formula; space group; case; method; remark; net magnetization [Bohr magnetons per atom]
rhombohedral TlFeO3 (thallium iron oxide); R-3c, No. 167; -; WC; -; 0.61
CrFeBr6 (chromium iron bromide); -; freestanding sheet, biaxial strain ε∥ = +1.6%; rSCAN; not the ground state; 1.00
monoclinic TaCr3O8 (tantalum chromium oxide); Pc, No. 7; -; PBE+U; -; 0.58
tetragonal intermetallic Fe2CoNi2; I4mm, No. 107; -; revTPSS; -; 1.60